Computed values

| crystal | case | method | remark | calculated band gap (counting any defect levels) [eV] |
|---|---|---|---|---|
| antipolar orthorhombic (Pbca) ZrO2 with La on 6.25% of the cation sites and compensating vacancies on 1.56% of the O sites | clamped to the polar phase's (111) plane at -3% biaxial strain, in its own lowest orientation, one quasi-random Zr30La2O63 cell | LDA | not checked against measurements | 3.2 |
| polar orthorhombic (Pca21) Hf0.75Zr0.25O2 with Gd on 6.25% of the cation sites and compensating vacancies on 1.56% of the O sites | stress-free, one quasi-random Hf23Zr7Gd2O63 cell | HSE06 | not checked against measurements; 4f levels left out | 5.0 |